{"formula": "CsLiSe", "sg": "P42/mmc", "xc": "DFT-PBEsol", "calculated smallest direct gap [eV]": 1.355}
{"formula": "CdZn3Se4", "sg": "No. 160", "case": "under 3 GPa pressure", "xc": "PET-OMAD-S (machine-learned potential)", "remark": "without LO-TO splitting", "highest zone-center phonon frequency [cm⁻¹]": 250}
{"formula": "Sr2Ca2Mg2AsP3", "sg": "No. 8", "xc": "r2SCAN+D3(BJ)", "formation energy [eV per atom]": -1.3}
{"formula": "CuCNS", "sg": "No. 186", "xc": "PET-OMat-S (machine-learned potential)", "lowest optical phonon at the zone centre (negative if imaginary) [cm⁻¹]": 40.16, "mean lattice thermal conductivity at 300 K [W/(m K)]": 3.225, "lattice thermal conductivity across the c axis at 300 K [W/(m K)]": 2.901, "lattice thermal conductivity along the c axis at 300 K [W/(m K)]": 3.871, "mean lattice thermal conductivity at 300 K with a single isotope of each element [W/(m K)]": 3.233}
{"formula": "In4GaSb5", "sg": "Imm2", "case": "+2.4% biaxial strain in the (001) plane", "xc": "PET-OMAD-S (machine-learned potential)", "lowest optical phonon at the zone centre (negative if imaginary) [cm⁻¹]": 34.11}
{"formula": "In2Sn", "sg": "No. 12", "xc": "HSEsol", "remark": "doubtful: it relaxed to a cell whose proportions differ from the given one's by over 8%", "density of states within about 0.2 eV of the Fermi level [states/eV per atom]": 0.391}
{"formula": "MgTiPtCu", "sg": "F-43m", "xc": "HSE12s", "remark": "without LO-TO splitting", "highest zone-center phonon frequency [cm⁻¹]": 307}
{"formula": "CsK2InCl6", "sg": "R-3", "xc": "BLYP", "shear modulus (Hill average) [GPa]": 5.70, "Young's modulus (Hill average) [GPa]": 14.80, "elastic constant C11 [GPa]": 21.22, "elastic constant C12 [GPa]": 9.43, "elastic constant C13 [GPa]": 7.48, "elastic constant C33 [GPa]": 19.68}